Relaxed structures from a DFT study of an As vacancy near the interface of pseudomorphic In0.5Ga0.5P on GaAs(001)

They can include metastable forms and reference structures, such as a clean host or a free molecule. Learned potentials proposed many of the starting structures, and made any amorphous part.

A periodic cell (As47Ga76In20P48, charge +2, net moment 1 μB), relaxed in r2SCAN:
191
Lattice="11.3359 0 0 0 11.3359 0 0 0 33.8213" pbc="T T T"
Ga 2.811 2.833 0.633
Ga 8.476 2.838 0.632
Ga 2.809 8.508 0.632
Ga 8.476 8.5 0.634
Ga 5.642 0 0.669
Ga 11.313 0.002 0.662
Ga 5.646 5.669 0.663
Ga 11.303 5.67 0.67
As 1.378 1.439 2.071
As 7.042 1.447 2.07
As 4.237 4.234 2.066
As 9.884 4.241 2.081
As 1.377 7.112 2.066
As 7.041 7.109 2.074
As 4.23 9.903 2.078
As 9.903 9.901 2.065
Ga 8.467 11.334 3.449
Ga 2.8 0.004 3.474
Ga 5.633 2.837 3.506
Ga 11.306 2.844 3.491
Ga 2.807 5.674 3.454
Ga 8.446 5.669 3.485
Ga 5.631 8.498 3.508
Ga 11.301 8.501 3.498
As 4.208 1.426 4.915
As 9.878 1.421 4.882
As 1.396 4.263 4.891
As 7.001 4.278 4.943
As 4.206 7.073 4.913
As 9.879 7.079 4.902
As 1.395 9.908 4.911
As 7.053 9.931 4.894
Ga 5.634 0.004 6.309
Ga 8.441 2.826 6.285
Ga 2.828 2.888 6.327
Ga 0.004 5.694 6.299
Ga 2.805 8.477 6.345
Ga 8.455 8.5 6.303
Ga 11.285 11.327 6.282
Ga 5.547 5.662 6.407
As 1.43 1.399 7.702
As 7.03 1.44 7.729
As 9.871 4.293 7.692
As 7.048 7.081 7.734
As 4.226 9.918 7.731
As 9.867 9.94 7.706
As 1.38 7.066 7.782
As 4.059 4.309 7.901
Ga 11.067 2.597 8.887
Ga 5.63 2.891 9.13
Ga 5.618 8.476 9.141
Ga 11.281 8.526 9.103
Ga 8.435 11.324 9.124
Ga 8.48 5.698 9.165
Ga 2.802 11.3 9.164
Ga 2.473 5.609 9.499
As 4.273 1.398 10.527
As 9.973 7.063 10.542
As 9.883 1.384 10.581
As 7.086 4.25 10.557
As 4.199 7.061 10.568
As 1.413 9.874 10.556
As 7.078 9.874 10.552
Ga 0.385 5.61 11.604
Ga 5.689 5.699 11.947
Ga 0.026 11.303 11.949
Ga 8.546 2.893 11.993
Ga 2.882 8.518 12.015
Ga 8.547 8.48 11.971
Ga 5.721 11.33 11.987
Ga 3.081 2.633 12.207
As 10.115 4.329 13.205
As 1.454 7.053 13.338
As 1.408 1.39 13.4
As 7.141 1.428 13.377
As 4.3 4.305 13.418
As 7.124 7.075 13.374
As 4.292 9.948 13.401
As 9.934 9.928 13.379
Ga 8.623 5.666 14.728
Ga 8.534 0.007 14.831
Ga 5.729 2.83 14.804
Ga 0.008 2.886 14.757
Ga 2.836 5.695 14.843
Ga 0.026 8.48 14.75
Ga 5.711 8.503 14.789
Ga 2.878 11.329 14.854
As 4.298 1.451 16.22
As 9.968 1.459 16.192
As 1.432 4.23 16.214
As 7.164 4.252 16.165
As 4.298 7.113 16.21
As 9.969 7.103 16.196
As 1.428 9.881 16.196
As 7.108 9.902 16.214
Ga 0.032 0.006 17.606
Ga 5.7 0.001 17.627
Ga 8.538 2.84 17.647
Ga 0.029 5.67 17.622
Ga 5.725 5.672 17.596
Ga 8.537 8.501 17.647
Ga 2.865 2.843 17.661
Ga 2.866 8.504 17.657
P 1.502 1.334 18.933
P 7.173 1.342 18.933
P 4.241 4.344 18.923
P 9.891 4.34 18.94
P 1.501 7.004 18.937
P 7.176 7.003 18.933
P 4.221 10.008 18.939
P 9.894 10.01 18.927
Ga 2.857 0.002 20.388
Ga 8.528 0.003 20.381
In 0.025 2.832 20.363
In 5.695 2.836 20.365
Ga 2.869 5.67 20.378
Ga 8.527 5.67 20.389
In 0.024 8.506 20.362
In 5.694 8.5 20.361
P 4.141 1.437 21.781
P 9.809 1.435 21.782
P 1.574 4.24 21.774
P 7.236 4.241 21.785
P 4.143 7.103 21.782
P 9.809 7.106 21.782
P 1.567 9.909 21.783
P 7.237 9.909 21.778
In 0.015 0 23.202
In 5.684 -0.001 23.199
Ga 2.85 2.836 23.225
Ga 8.518 2.835 23.227
In 0.019 5.667 23.195
In 5.683 5.668 23.203
Ga 2.85 8.503 23.226
Ga 8.517 8.505 23.225
P 1.545 1.422 24.625
P 7.212 1.42 24.625
P 4.144 4.255 24.627
P 9.815 4.257 24.624
P 1.545 7.088 24.624
P 7.213 7.09 24.625
P 4.145 9.924 24.625
P 9.812 9.924 24.627
Ga 2.84 0.002 26.051
Ga 8.507 0.002 26.051
In 0.006 2.834 26.062
In 5.673 2.833 26.062
Ga 2.839 5.67 26.051
Ga 8.508 5.67 26.05
In 0.005 8.501 26.061
In 5.673 8.502 26.062
P 4.134 1.411 27.472
P 9.802 1.411 27.471
P 1.534 4.266 27.47
P 7.202 4.266 27.47
P 4.134 7.078 27.471
P 9.802 7.079 27.471
P 1.534 9.934 27.47
P 7.202 9.934 27.47
In 5.663 0 28.923
In 11.33 0 28.923
Ga 2.829 2.837 28.875
Ga 8.497 2.835 28.874
In 5.662 5.667 28.924
In 11.331 5.668 28.923
Ga 2.829 8.503 28.875
Ga 8.497 8.504 28.875
P 1.537 1.447 30.314
P 7.206 1.446 30.315
P 4.107 4.231 30.318
P 9.778 4.23 30.314
P 1.537 7.114 30.316
P 7.205 7.115 30.314
P 4.109 9.898 30.315
P 9.776 9.899 30.316
Ga 2.818 0.002 31.712
Ga 8.486 0.002 31.716
Ga 2.816 5.67 31.718
Ga 8.486 5.669 31.711
In 5.652 2.833 31.756
In 11.32 2.835 31.757
In 5.653 8.502 31.757
In 11.32 8.502 31.757
P 4.17 1.33 33.162
P 9.837 1.334 33.163
P 1.453 4.344 33.168
P 7.126 4.345 33.158
P 4.17 7.002 33.164
P 9.835 6.999 33.161
P 1.457 10.013 33.159
P 7.125 10.012 33.165

A periodic cell (As47Ga76In20P48, charge +1), relaxed in r2SCAN:
191
Lattice="11.3359 0 0 0 11.3359 0 0 0 33.8213" pbc="T T T"
Ga 2.838 2.829 0.634
Ga 8.503 2.837 0.622
Ga 2.83 8.501 0.623
Ga 8.5 8.503 0.629
Ga 0 0.004 0.656
Ga 5.666 0.001 0.663
Ga 5.663 5.667 0.656
Ga 11.328 5.675 0.668
As 1.407 1.432 2.07
As 7.079 1.442 2.061
As 4.268 4.228 2.07
As 9.92 4.234 2.07
As 1.401 7.116 2.07
As 7.065 7.105 2.061
As 4.258 9.892 2.061
As 9.931 9.906 2.061
Ga 2.825 5.662 3.449
Ga 8.504 0.005 3.453
Ga 0.005 2.843 3.49
Ga 5.685 2.836 3.501
Ga 8.482 5.669 3.459
Ga 5.662 8.499 3.495
Ga 11.335 8.523 3.501
Ga 2.832 11.319 3.459
As 4.262 1.393 4.876
As 9.92 1.419 4.891
As 1.42 4.26 4.896
As 7.088 4.261 4.932
As 4.236 7.071 4.89
As 9.895 7.097 4.876
As 1.42 9.93 4.932
As 7.088 9.928 4.888
Ga 11.333 0.039 6.332
Ga 2.856 2.81 6.272
Ga 8.536 2.835 6.327
Ga 5.629 5.67 6.331
Ga 11.308 5.694 6.275
Ga 2.832 8.468 6.326
Ga 8.492 8.512 6.304
Ga 5.675 11.329 6.307
As 7.094 1.424 7.722
As 1.432 1.478 7.746
As 4.194 4.232 7.744
As 9.974 4.268 7.744
As 1.396 7.033 7.742
As 7.071 7.083 7.721
As 4.246 9.908 7.721
As 9.922 9.931 7.722
Ga 8.565 0.066 9.138
Ga 5.678 2.856 9.106
Ga 8.489 5.647 9.104
Ga 5.603 8.44 9.137
Ga 0.019 8.514 9.104
Ga 2.81 11.325 9.106
Ga 0.342 3.183 9.207
Ga 2.491 5.332 9.202
As 4.279 1.39 10.506
As 10.065 1.565 10.48
As 7.084 4.249 10.546
As 4.106 6.943 10.479
As 9.889 7.115 10.505
As 1.415 9.916 10.546
As 7.084 9.918 10.508
Ga 11.313 0.023 11.908
Ga 8.524 2.812 11.913
Ga 5.644 5.689 11.908
Ga 2.855 8.479 11.912
Ga 8.472 8.529 11.973
Ga 5.695 11.306 11.969
Ga 3.041 2.625 12.149
Ga 11.135 5.868 12.133
As 1.388 1.391 13.388
As 7.11 1.408 13.359
As 9.899 4.226 13.385
As 4.259 4.292 13.386
As 1.455 7.087 13.384
As 7.068 7.075 13.36
As 4.244 9.905 13.36
As 9.913 9.947 13.358
Ga 0.01 2.843 14.809
Ga 5.687 2.813 14.777
Ga 8.479 5.685 14.821
Ga 5.666 8.5 14.777
Ga 11.315 8.519 14.774
Ga 2.852 11.311 14.824
Ga 8.501 11.334 14.82
Ga 2.821 5.654 14.856
As 4.267 1.431 16.206
As 9.928 1.436 16.212
As 1.403 4.226 16.238
As 7.072 4.226 16.209
As 4.262 7.106 16.212
As 9.924 7.11 16.204
As 1.403 9.892 16.209
As 7.072 9.895 16.208
Ga 5.665 5.667 17.622
Ga 11.326 5.675 17.627
Ga 5.671 11.329 17.621
Ga 11.333 11.334 17.622
Ga 2.842 2.822 17.662
Ga 8.502 2.83 17.656
Ga 2.834 8.497 17.657
Ga 8.496 8.504 17.654
P 1.474 1.327 18.942
P 7.139 1.331 18.94
P 4.197 4.33 18.943
P 9.858 4.335 18.942
P 1.468 7.002 18.943
P 7.139 6.999 18.94
P 4.194 10 18.94
P 9.862 10 18.94
In 5.669 2.83 20.371
In 11.334 2.831 20.365
Ga 2.831 5.665 20.384
Ga 8.498 5.667 20.388
In 5.665 8.498 20.367
In 11.333 8.502 20.371
Ga 2.834 11.331 20.388
Ga 8.501 11.334 20.385
P 4.119 1.427 21.787
P 9.786 1.428 21.784
P 1.545 4.235 21.784
P 7.214 4.237 21.788
P 4.117 7.095 21.785
P 9.785 7.096 21.787
P 1.546 9.904 21.788
P 7.214 9.904 21.784
In 11.334 -0.001 23.203
Ga 2.832 2.832 23.223
Ga 8.501 2.833 23.224
In 5.665 5.666 23.203
In 11.334 5.666 23.202
Ga 2.832 8.499 23.224
Ga 8.499 8.501 23.224
In 5.667 11.333 23.203
P 1.532 1.417 24.628
P 7.201 1.417 24.627
P 4.131 4.248 24.628
P 9.8 4.248 24.628
P 1.532 7.084 24.628
P 7.199 7.085 24.628
P 4.131 9.915 24.628
P 9.799 9.917 24.627
Ga 8.5 -0.001 26.046
Ga 2.832 5.667 26.046
Ga 8.499 5.667 26.046
Ga 2.832 11.334 26.046
In 5.666 2.833 26.061
In 11.334 2.833 26.061
In 5.665 8.5 26.062
In 11.334 8.502 26.061
P 4.132 1.404 27.47
P 9.8 1.404 27.47
P 1.532 4.263 27.47
P 7.199 4.263 27.471
P 4.131 7.071 27.471
P 9.799 7.072 27.469
P 1.532 9.931 27.471
P 7.2 9.931 27.469
In 5.666 0 28.919
In 11.334 0.001 28.921
Ga 2.832 2.834 28.868
Ga 8.501 2.834 28.869
In 5.665 5.668 28.922
In 11.333 5.669 28.919
Ga 2.832 8.501 28.87
Ga 8.499 8.502 28.868
P 1.547 1.445 30.313
P 7.214 1.443 30.312
P 4.115 4.224 30.313
P 9.787 4.226 30.312
P 1.545 7.11 30.313
P 7.213 7.112 30.312
P 4.118 9.893 30.312
P 9.784 9.893 30.311
Ga 2.833 0.001 31.706
Ga 8.5 0.001 31.707
Ga 2.829 5.666 31.71
Ga 8.499 5.67 31.706
In 0.002 2.839 31.754
In 5.666 2.834 31.751
In 5.666 8.503 31.753
In 11.333 8.503 31.751
P 4.189 1.327 33.157
P 9.858 1.331 33.154
P 1.476 4.342 33.169
P 7.144 4.342 33.154
P 4.185 6.994 33.155
P 9.854 6.998 33.157
P 1.476 10.01 33.154
P 7.144 10.01 33.16

A periodic cell (As47Ga76In20P48, charge -1), relaxed in r2SCAN:
191
Lattice="11.3359 0 0 0 11.3359 0 0 0 33.8213" pbc="T T T"
Ga 8.522 2.856 0.649
Ga 2.852 8.518 0.647
Ga 0.024 0.018 0.682
Ga 5.694 0.022 0.683
Ga 2.86 2.847 0.651
Ga 0.016 5.691 0.682
Ga 5.686 5.684 0.68
Ga 8.526 8.525 0.651
As 1.431 1.456 2.082
As 7.103 1.462 2.087
As 4.293 4.242 2.086
As 9.951 4.253 2.081
As 1.422 7.133 2.084
As 7.097 7.126 2.075
As 4.285 9.918 2.074
As 9.956 9.924 2.087
Ga 2.873 0.026 3.486
Ga 8.548 0.044 3.5
Ga 0.025 2.857 3.526
Ga 5.713 2.862 3.543
Ga 2.842 5.673 3.474
Ga 8.532 5.703 3.486
Ga 0.031 8.541 3.541
Ga 5.698 8.53 3.514
As 4.278 1.442 4.924
As 9.96 1.45 4.944
As 1.442 4.275 4.924
As 7.164 4.273 4.939
As 4.263 7.09 4.885
As 9.95 7.105 4.925
As 1.44 9.992 4.934
As 7.124 9.958 4.904
Ga 5.72 0.037 6.335
Ga 5.711 5.701 6.298
Ga 2.872 8.541 6.294
Ga 8.542 8.551 6.333
Ga 0.1 0.134 6.423
Ga 2.784 2.783 6.361
Ga 8.645 2.927 6.427
Ga 11.293 5.619 6.365
As 7.149 1.471 7.734
As 4.299 4.214 7.703
As 1.385 7.132 7.707
As 7.106 7.116 7.715
As 4.285 9.936 7.714
As 9.973 9.981 7.733
As 1.365 1.606 7.938
As 10.116 4.203 7.946
Ga 3.132 5.961 8.861
Ga 2.841 0.043 9.077
Ga 8.546 5.677 9.084
Ga 5.741 8.572 9.13
Ga 8.626 0.124 9.165
Ga 5.721 2.829 9.191
Ga 11.331 8.555 9.192
Ga 0.492 3.366 10.249
As 4.292 1.371 10.529
As 9.865 7.138 10.533
As 7.151 9.99 10.544
As 10.052 1.555 10.637
As 7.129 4.266 10.561
As 4.308 7.144 10.582
As 1.432 9.965 10.559
Ga 2.585 2.741 11.638
Ga 11.217 5.43 11.655
Ga 8.486 2.804 12.024
Ga 5.641 5.595 11.972
Ga 2.757 8.476 11.973
Ga 8.464 8.501 11.97
Ga 5.658 11.306 11.963
Ga 11.306 11.324 12.019
As 4.082 4.157 13.213
As 1.316 6.915 13.215
As 1.424 1.383 13.395
As 7.045 1.378 13.396
As 9.874 4.263 13.408
As 7.048 7.051 13.371
As 4.214 9.889 13.369
As 9.881 9.888 13.396
Ga 5.55 2.815 14.69
Ga 2.777 5.613 14.705
Ga 11.313 8.389 14.691
Ga 11.308 2.808 14.752
Ga 8.451 5.643 14.826
Ga 5.627 8.466 14.764
Ga 2.803 11.294 14.818
Ga 8.469 11.307 14.822
As 4.226 1.411 16.201
As 9.903 1.414 16.199
As 1.379 4.205 16.188
As 6.986 4.188 16.168
As 4.2 7.048 16.158
As 9.899 7.074 16.203
As 1.361 9.817 16.165
As 7.035 9.862 16.206
Ga 2.796 2.808 17.623
Ga 8.447 2.807 17.605
Ga 5.614 5.635 17.579
Ga 11.307 5.633 17.59
Ga 2.796 8.453 17.609
Ga 8.475 8.475 17.63
Ga 5.637 11.312 17.596
Ga 11.306 11.284 17.572
P 1.439 1.291 18.914
P 7.109 1.306 18.93
P 4.158 4.307 18.933
P 9.819 4.304 18.913
P 1.441 6.967 18.932
P 7.102 6.967 18.915
P 4.159 9.967 18.913
P 9.835 9.976 18.93
In 5.641 2.814 20.341
In 11.302 2.803 20.322
In 5.641 8.478 20.331
In 11.312 8.477 20.341
Ga 2.805 5.642 20.366
Ga 8.47 5.643 20.353
Ga 2.807 11.306 20.353
Ga 8.479 11.316 20.362
P 4.094 1.405 21.77
P 9.766 1.41 21.776
P 1.515 4.206 21.767
P 7.191 4.215 21.776
P 4.097 7.078 21.774
P 9.761 7.075 21.77
P 1.524 9.882 21.776
P 7.19 9.882 21.77
Ga 2.813 2.814 23.201
Ga 8.485 2.819 23.207
In 5.651 5.655 23.183
In 11.316 5.65 23.178
Ga 2.818 8.486 23.206
Ga 8.483 8.485 23.203
In 5.651 11.321 23.18
In 11.32 11.321 23.183
P 1.519 1.403 24.622
P 7.186 1.403 24.62
P 4.117 4.235 24.616
P 9.787 4.237 24.621
P 1.517 7.069 24.617
P 7.187 7.072 24.621
P 4.12 9.905 24.62
P 9.787 9.904 24.618
In 5.66 2.829 26.05
Ga 2.825 5.659 26.035
Ga 8.494 5.661 26.039
In 11.329 8.495 26.05
Ga 2.827 11.328 26.039
Ga 8.494 11.328 26.037
In 11.329 2.829 26.052
In 5.661 8.497 26.052
P 4.129 1.4 27.468
P 9.797 1.4 27.467
P 1.529 4.258 27.468
P 7.196 4.258 27.468
P 4.128 7.066 27.465
P 9.797 7.068 27.468
P 1.529 9.925 27.468
P 7.197 9.926 27.468
In 0.004 0.004 28.921
In 5.672 0.004 28.921
Ga 2.836 2.835 28.87
Ga 8.505 2.836 28.87
In 0.003 5.671 28.921
In 5.67 5.672 28.921
Ga 2.837 8.502 28.869
Ga 8.504 8.504 28.87
P 1.553 1.448 30.317
P 7.222 1.447 30.315
P 4.124 4.228 30.314
P 9.794 4.229 30.316
P 1.553 7.114 30.315
P 7.22 7.116 30.315
P 4.126 9.895 30.314
P 9.793 9.897 30.314
Ga 2.848 0.009 31.718
Ga 8.517 0.012 31.719
Ga 2.846 5.677 31.719
Ga 8.513 5.68 31.718
In 0.015 2.849 31.769
In 5.681 2.847 31.763
In 0.013 8.515 31.763
In 5.682 8.515 31.767
P 4.208 1.338 33.164
P 9.874 1.341 33.168
P 1.496 4.356 33.173
P 7.16 4.355 33.164
P 4.204 7.006 33.165
P 9.871 7.011 33.164
P 1.494 10.021 33.164
P 7.164 10.024 33.167

A periodic cell (As47Ga76In20P48, charge -3), relaxed in r2SCAN:
191
Lattice="11.3359 0 0 0 11.3359 0 0 0 33.8213" pbc="T T T"
Ga 2.814 2.824 0.653
Ga 8.488 2.828 0.653
Ga 5.644 5.656 0.685
Ga 11.314 5.658 0.685
Ga 2.811 8.488 0.653
Ga 8.475 8.492 0.653
Ga 5.647 11.32 0.686
Ga 11.319 11.333 0.685
As 1.39 1.428 2.078
As 7.054 1.429 2.063
As 4.235 4.219 2.071
As 9.909 4.224 2.079
As 1.385 7.089 2.071
As 7.04 7.098 2.073
As 4.243 9.875 2.073
As 9.91 9.889 2.063
Ga 0 2.845 3.538
Ga 5.639 2.813 3.52
Ga 2.808 5.652 3.51
Ga 8.46 5.655 3.496
Ga 11.304 8.483 3.52
Ga 2.811 11.306 3.494
Ga 8.479 11.324 3.482
Ga 5.622 8.466 3.552
As 4.225 1.385 4.899
As 9.898 1.405 4.887
As 1.407 4.255 4.942
As 7.024 4.256 4.906
As 9.879 7.066 4.9
As 1.407 9.875 4.903
As 7.061 9.909 4.9
As 4.206 7.049 4.95
Ga 8.467 2.837 6.298
Ga 8.459 8.478 6.342
Ga 5.634 11.305 6.346
Ga 11.326 11.312 6.302
Ga 2.901 2.862 6.378
Ga 5.552 5.567 6.43
Ga 0.019 5.747 6.382
Ga 2.72 8.401 6.423
As 1.409 1.391 7.675
As 7.076 1.406 7.714
As 9.884 4.253 7.676
As 7.026 7.065 7.741
As 4.22 9.87 7.74
As 9.896 9.919 7.714
As 4.071 4.327 7.914
As 1.487 6.92 7.911
Ga 2.826 0.003 9.14
Ga 8.493 0.001 9.146
Ga 0.048 2.891 9.066
Ga 5.63 2.87 9.061
Ga 8.495 5.67 9.14
Ga 0.028 8.474 9.06
Ga 5.564 8.408 9.232
As 4.067 6.912 10.442
As 4.31 1.402 10.535
As 9.939 1.448 10.505
As 7.061 4.259 10.546
As 9.893 7.155 10.534
As 1.415 9.905 10.546
As 7.058 9.901 10.531
Ga 1.342 4.184 10.615
Ga 0.031 0.041 11.926
Ga 5.698 0.004 11.947
Ga 2.937 2.92 11.872
Ga 8.533 2.876 11.929
Ga 0.078 5.783 11.865
Ga 5.63 5.765 11.896
Ga 2.921 8.474 11.9
Ga 8.496 8.542 11.95
As 1.481 1.467 13.332
As 9.965 4.329 13.329
As 7.12 1.441 13.367
As 4.315 4.288 13.39
As 7.104 7.097 13.373
As 1.441 7.155 13.39
As 4.258 9.951 13.373
As 9.937 9.967 13.367
Ga 0.029 2.873 14.709
Ga 5.685 8.528 14.747
Ga 2.847 0.041 14.781
Ga 8.526 0.034 14.793
Ga 5.713 2.875 14.765
Ga 2.849 5.693 14.764
Ga 8.534 5.691 14.78
Ga 0.03 8.556 14.765
As 4.287 1.472 16.202
As 9.963 1.481 16.193
As 1.423 4.257 16.194
As 7.113 4.261 16.222
As 4.277 7.131 16.201
As 9.954 7.142 16.203
As 1.428 9.946 16.222
As 7.091 9.925 16.204
Ga 0.02 0.044 17.598
Ga 5.684 0.028 17.591
Ga 2.853 2.866 17.618
Ga 8.536 2.864 17.63
Ga 0.022 5.697 17.586
Ga 5.686 5.697 17.591
Ga 2.854 8.53 17.624
Ga 8.52 8.528 17.623
P 1.493 1.367 18.946
P 7.163 1.357 18.937
P 4.211 4.365 18.939
P 9.889 4.368 18.946
P 1.492 7.026 18.939
P 7.158 7.027 18.942
P 4.212 10.032 18.942
P 9.879 10.037 18.937
In 0.017 2.862 20.349
In 5.682 2.856 20.336
In 0.012 8.526 20.336
In 5.681 8.525 20.342
Ga 2.847 0.025 20.366
Ga 8.514 0.023 20.366
Ga 2.849 5.693 20.366
Ga 8.517 5.692 20.366
P 4.135 1.456 21.786
P 9.8 1.455 21.786
P 1.563 4.261 21.791
P 7.227 4.257 21.784
P 4.133 7.123 21.788
P 9.801 7.125 21.786
P 1.558 9.925 21.784
P 7.227 9.925 21.787
In 0.006 0.016 23.186
In 5.674 0.016 23.187
Ga 2.844 2.852 23.213
Ga 8.508 2.851 23.211
In 0.006 5.687 23.187
In 5.675 5.683 23.186
Ga 2.84 8.52 23.212
Ga 8.509 8.52 23.212
P 1.54 1.432 24.626
P 7.207 1.432 24.627
P 4.141 4.267 24.63
P 9.807 4.267 24.628
P 1.539 7.101 24.628
P 7.207 7.1 24.627
P 4.139 9.935 24.628
P 9.807 9.935 24.628
Ga 2.834 0.011 26.043
Ga 8.502 0.011 26.043
Ga 2.834 5.679 26.044
Ga 8.502 5.679 26.043
In 0 2.843 26.056
In 5.668 2.842 26.057
In -0.001 8.511 26.057
In 5.667 8.51 26.057
P 4.133 1.412 27.47
P 9.8 1.413 27.47
P 1.532 4.272 27.469
P 7.2 4.272 27.47
P 4.132 7.08 27.471
P 9.8 7.081 27.47
P 1.532 9.94 27.469
P 7.2 9.94 27.469
In 5.66 0.002 28.928
In 11.328 0.002 28.927
Ga 2.827 2.837 28.874
Ga 8.494 2.838 28.874
In 5.659 5.669 28.928
In 11.328 5.671 28.927
Ga 2.826 8.505 28.875
Ga 8.494 8.506 28.874
P 1.54 1.446 30.31
P 7.207 1.447 30.311
P 4.111 4.223 30.313
P 9.778 4.226 30.31
P 1.537 7.115 30.312
P 7.206 7.114 30.311
P 4.111 9.892 30.311
P 9.779 9.893 30.312
Ga 2.817 5.663 31.721
Ga 8.487 5.665 31.721
Ga 2.82 11.332 31.721
Ga 8.488 11.333 31.722
In 5.654 2.828 31.775
In 11.322 2.83 31.768
In 5.651 8.495 31.771
In 11.32 8.498 31.775
P 4.173 1.317 33.16
P 9.844 1.323 33.156
P 1.459 4.335 33.157
P 7.132 4.338 33.159
P 4.171 6.985 33.155
P 9.838 6.989 33.159
P 1.464 10.007 33.159
P 7.13 10.005 33.154

A periodic cell (As47Ga76In20P48, charge +3), relaxed in HSE06:
191
Lattice="11.3359 0 0 0 11.3359 0 0 0 33.8213" pbc="T T T"
Ga 5.668 0.001 0.609
Ga 2.833 2.836 0.572
Ga 8.498 2.834 0.574
Ga 0.001 5.668 0.606
Ga 5.672 5.671 0.608
Ga 2.836 8.507 0.574
Ga 8.502 8.504 0.575
Ga 11.335 11.333 0.608
As 1.407 1.437 2.018
As 7.075 1.437 2.026
As 4.264 4.231 2.018
As 9.927 4.232 2.018
As 1.407 7.11 2.018
As 7.076 7.109 2.025
As 4.263 9.9 2.025
As 9.927 9.899 2.026
Ga 2.838 0.008 3.39
Ga 5.662 2.831 3.433
Ga 11.324 2.824 3.425
Ga 2.846 5.681 3.381
Ga 8.508 5.674 3.39
Ga 5.674 8.51 3.442
Ga 11.332 8.497 3.434
Ga 8.496 11.331 3.4
As 1.422 4.261 4.818
As 7.09 4.26 4.839
As 1.422 9.929 4.839
As 4.249 1.408 4.859
As 9.911 1.407 4.855
As 4.249 7.082 4.854
As 9.911 7.081 4.859
As 7.09 9.928 4.865
Ga 8.473 2.819 6.235
Ga 2.82 2.851 6.208
Ga 0.015 5.655 6.212
Ga 5.696 5.687 6.238
Ga 2.851 8.532 6.234
Ga 11.319 11.309 6.239
Ga 5.669 0.001 6.265
Ga 8.502 8.504 6.261
As 1.456 1.397 7.672
As 7.08 1.418 7.705
As 4.276 4.212 7.67
As 9.896 4.291 7.671
As 1.378 7.113 7.67
As 7.089 7.09 7.705
As 4.253 9.923 7.705
As 9.918 9.915 7.705
Ga 11.031 2.531 8.82
Ga 3.14 5.975 8.818
Ga 5.699 2.844 9.131
Ga 8.469 5.66 9.131
Ga 0.009 8.535 9.13
Ga 5.688 8.523 9.109
Ga 2.825 11.304 9.131
Ga 8.482 11.317 9.11
As 4.272 1.399 10.523
As 9.898 7.109 10.522
As 9.895 1.395 10.598
As 7.084 4.25 10.559
As 4.277 7.113 10.597
As 1.416 9.918 10.559
As 7.084 9.918 10.558
Ga 8.465 2.838 11.989
Ga 5.703 5.664 11.985
Ga 2.829 8.538 11.988
Ga 8.482 8.521 12.008
Ga 0.004 11.3 11.985
Ga 5.686 11.317 12.004
Ga 3.134 2.534 12.307
Ga 11.036 5.968 12.301
As 1.377 1.379 13.447
As 7.091 1.405 13.415
As 9.885 4.214 13.446
As 4.269 4.306 13.443
As 1.469 7.1 13.442
As 7.088 7.08 13.416
As 4.249 9.925 13.416
As 9.91 9.929 13.415
Ga 5.669 8.503 14.835
Ga 8.5 -0.001 14.879
Ga 0.011 2.845 14.885
Ga 5.691 2.82 14.856
Ga 2.823 5.657 14.934
Ga 8.474 5.681 14.904
Ga 11.322 8.526 14.856
Ga 2.847 11.308 14.905
As 4.262 1.437 16.26
As 9.924 1.434 16.261
As 1.405 4.229 16.293
As 7.071 4.229 16.276
As 4.266 7.112 16.262
As 9.928 7.107 16.259
As 1.405 9.895 16.276
As 7.074 9.897 16.254
Ga 11.331 0.004 17.688
Ga 2.843 2.825 17.729
Ga 8.505 2.83 17.722
Ga 5.662 5.672 17.689
Ga 11.326 5.677 17.694
Ga 2.837 8.497 17.724
Ga 8.497 8.506 17.713
Ga 5.672 11.331 17.679
P 1.471 1.334 18.99
P 7.137 1.335 18.985
P 4.198 4.33 18.991
P 9.863 4.332 18.99
P 1.469 7.006 18.991
P 7.139 7.006 18.985
P 4.198 10 18.985
P 9.863 9.998 18.985
Ga 8.501 -0.001 20.433
In 0 2.835 20.419
In 5.67 2.832 20.419
Ga 2.833 5.667 20.436
Ga 8.499 5.67 20.435
In 5.668 8.503 20.417
In 11.334 8.505 20.419
Ga 2.835 11.333 20.435
P 4.125 1.429 21.816
P 9.792 1.429 21.815
P 1.542 4.239 21.818
P 7.211 4.24 21.818
P 4.125 7.097 21.816
P 9.792 7.097 21.817
P 1.543 9.907 21.818
P 7.211 9.907 21.816
In -0.001 0.001 23.231
In 5.668 0 23.231
In -0.001 5.669 23.232
In 5.667 5.669 23.231
Ga 2.834 2.834 23.252
Ga 8.502 2.834 23.251
Ga 2.834 8.502 23.251
Ga 8.501 8.502 23.251
P 1.53 1.419 24.642
P 7.198 1.419 24.642
P 4.138 4.25 24.642
P 9.806 4.25 24.642
P 1.53 7.087 24.642
P 7.197 7.087 24.642
P 4.138 9.918 24.642
P 9.806 9.918 24.642
Ga 2.834 0.001 26.053
Ga 8.502 0.001 26.053
In 0 2.835 26.067
In 5.668 2.835 26.067
Ga 2.834 5.669 26.053
Ga 8.502 5.669 26.053
In 0 8.503 26.067
In 5.668 8.503 26.067
P 4.138 1.406 27.468
P 9.806 1.406 27.468
P 1.53 4.263 27.468
P 7.198 4.263 27.468
P 4.138 7.074 27.468
P 9.806 7.074 27.468
P 1.53 9.931 27.468
P 7.198 9.931 27.468
In 0 0.001 28.902
In 5.668 0.001 28.902
Ga 2.834 2.835 28.855
Ga 8.502 2.835 28.855
In 0 5.669 28.902
In 5.668 5.669 28.902
Ga 2.834 8.503 28.855
Ga 8.502 8.503 28.855
P 1.543 1.442 30.293
P 7.211 1.442 30.294
P 4.125 4.228 30.293
P 9.793 4.228 30.293
P 1.544 7.11 30.293
P 7.212 7.11 30.294
P 4.125 9.896 30.294
P 9.792 9.896 30.294
Ga 2.834 0.002 31.672
Ga 8.502 0.001 31.672
In 5.667 2.835 31.713
In 11.335 2.834 31.713
Ga 2.835 5.67 31.672
Ga 8.503 5.669 31.672
In 0 8.502 31.713
In 5.668 8.503 31.714
P 4.192 1.332 33.123
P 9.859 1.332 33.124
P 1.476 4.338 33.12
P 7.144 4.338 33.121
P 4.193 7.001 33.124
P 9.86 7.001 33.123
P 1.476 10.006 33.121
P 7.144 10.006 33.123
